Ti3TaRu3Co [P4mm] by MACE-MPA-0 (machine-learned potential) -> frequency of the lowest Γ-point optical mode (negative values denote imaginary frequencies) 59.76 cm⁻¹
ZrCu8 [I4/mmm] by EAM (force field) -> frequency of the lowest Γ-point optical mode (negative values denote imaginary frequencies) 93.97 cm⁻¹
Ti2Co3Ga [R-3m] by MACE-MPA-0 (machine-learned potential) -> frequency of the lowest Γ-point optical mode (negative values denote imaginary frequencies) 58.26 cm⁻¹
KVN2 [Fd-3m] by GGA-PBEsol -> frequency of the lowest Γ-point optical mode (negative values denote imaginary frequencies) -155.0 cm⁻¹, optical anisotropy Δn (n_e − n_o) 0.000
SrMg2La [Fm-3m] by r²SCAN -> frequency of the lowest Γ-point optical mode (negative values denote imaginary frequencies) 107.1 cm⁻¹
ordered CdS0.75Te0.25 [Cmmm] by PET-MAD-S 1.6 (machine-learned potential) -> frequency of the lowest Γ-point optical mode (negative values denote imaginary frequencies) 21.08 cm⁻¹
Pb3SnHg2Te6 [Cmmm] by MACE-MPA-0 (machine-learned potential) -> frequency of the lowest Γ-point optical mode (negative values denote imaginary frequencies) -35.35 cm⁻¹
Ti2Co2Cu2PbAl [P-4m2] by SevenNet-l3i5 (machine-learned potential) -> frequency of the lowest Γ-point optical mode (negative values denote imaginary frequencies) 30.50 cm⁻¹
Sc3AsOS2 [C2/m] by MACE-MPA-0 (machine-learned potential) -> frequency of the lowest Γ-point optical mode (negative values denote imaginary frequencies) 66.08 cm⁻¹
Hf3Sc3CoSb2 [P-62m] by GGA-PBEsol -> frequency of the lowest Γ-point optical mode (negative values denote imaginary frequencies) 82.57 cm⁻¹
Na4SnP2 [R-3m] by MACE-MPA-0 (machine-learned potential) -> frequency of the lowest Γ-point optical mode (negative values denote imaginary frequencies) -66.05 cm⁻¹
Ta2Mo3 [I4/mmm] by HSEsol -> frequency of the lowest Γ-point optical mode (negative values denote imaginary frequencies) 87.30 cm⁻¹
CrTe2F [R-3m] by PET-OMat-S (machine-learned potential) -> frequency of the lowest Γ-point optical mode (negative values denote imaginary frequencies) -260.2 cm⁻¹
AlW4Mo5 [P4/mmm] by EAM (force field) -> frequency of the lowest Γ-point optical mode (negative values denote imaginary frequencies) 53.63 cm⁻¹
ordered Mg0.25Zn0.25Hg0.5Te [I-42m] by GGA-PBEsol -> frequency of the lowest Γ-point optical mode (negative values denote imaginary frequencies) 27.65 cm⁻¹
Ca2BiSbO6 [C2/m] by GGA-PBEsol -> frequency of the lowest Γ-point optical mode (negative values denote imaginary frequencies) 30.92 cm⁻¹, relative permittivity ε_r (electronic contribution, averaged over directions) 5.044, long-wavelength refractive index n_∞ averaged over polarisation directions 2.246
Hg3SnS4 [Pm-3m] by PET-MAD-S 1.6 (machine-learned potential) -> frequency of the lowest Γ-point optical mode (negative values denote imaginary frequencies) -36.50 cm⁻¹
Ba2SrRuS6 [I4/m] by MACE-MPA-0 (machine-learned potential) -> frequency of the lowest Γ-point optical mode (negative values denote imaginary frequencies) -54.32 cm⁻¹
Pd3Co3Pt2Ni2 [P4mm] by EAM (force field) -> frequency of the lowest Γ-point optical mode (negative values denote imaginary frequencies) 47.25 cm⁻¹
Rb2Cd2SbBi [P4mm] by GGA-PBEsol -> frequency of the lowest Γ-point optical mode (negative values denote imaginary frequencies) 30.59 cm⁻¹
Al2ZrO5 [Cmcm] by r²SCAN -> frequency of the lowest Γ-point optical mode (negative values denote imaginary frequencies) -55.46 cm⁻¹, relative permittivity ε_r (electronic contribution, averaged over directions) 3.441, long-wavelength refractive index n_∞ averaged over polarisation directions 1.855
Ti2TaMoRh2 [P4mm] by GGA-PBEsol -> frequency of the lowest Γ-point optical mode (negative values denote imaginary frequencies) 60.57 cm⁻¹
La2Ti2O7 [P2_1] by r²SCAN -> frequency of the lowest Γ-point optical mode (negative values denote imaginary frequencies) 38.61 cm⁻¹, relative permittivity ε_r (electronic contribution, averaged over directions) 5.169, long-wavelength refractive index n_∞ averaged over polarisation directions 2.273
Cu3BiTe4 [I-42m] by MACE-MPA-0 (machine-learned potential) -> frequency of the lowest Γ-point optical mode (negative values denote imaginary frequencies) 41.39 cm⁻¹
NbWAl10 [P312] by PET-OMat-S (machine-learned potential) -> frequency of the lowest Γ-point optical mode (negative values denote imaginary frequencies) 134.1 cm⁻¹
V7Rh [I4/mmm] by MACE-MPA-0 (machine-learned potential) -> frequency of the lowest Γ-point optical mode (negative values denote imaginary frequencies) 137.5 cm⁻¹
Zn2GeTe4 [I-42m] by PET-OMAD-S (machine-learned potential) -> frequency of the lowest Γ-point optical mode (negative values denote imaginary frequencies) 53.63 cm⁻¹
ordered Cd0.5Mg0.5Se0.5Te0.5 [R3m] by SG4 -> frequency of the lowest Γ-point optical mode (negative values denote imaginary frequencies) 36.06 cm⁻¹
Ni2PdIn4 [R-3m] by SevenNet-0 (machine-learned potential) -> frequency of the lowest Γ-point optical mode (negative values denote imaginary frequencies) 64.00 cm⁻¹
Ta2CuCo3Ni2 [Cmmm] by GGA-PBEsol -> frequency of the lowest Γ-point optical mode (negative values denote imaginary frequencies) 119.0 cm⁻¹
Ag7Cu [Fm-3m] by SevenNet-0 (machine-learned potential) -> frequency of the lowest Γ-point optical mode (negative values denote imaginary frequencies) 45.60 cm⁻¹
LaTiP2 [R-3m] by PET-MAD-S 1.6 (machine-learned potential) -> frequency of the lowest Γ-point optical mode (negative values denote imaginary frequencies) 132.6 cm⁻¹